Crystal, Space group, System, Functional, Calculated energy band gap [eV]
Ba2TbNbO6(100), I4/m, d_slab = 5.9 Å, HISS, 4.93